With LDA, we obtain for GaAlNP [P3m1] (+1.2% uniaxial strain along [11-20]) a strain energy of 0.937 meV atom⁻¹ and a σ_uniaxial (tensile > 0) of 1.625 GPa. Calculations on Al2PbS4 [Cccm, no. 66] (-2% biaxial strain parallel to (001)) with PET-OMat-S (machine-learned potential) yield a strain energy of 5.262 meV atom⁻¹ and a direction-averaged in-plane stress σ_ip (positive for tension) of -1.827 GPa.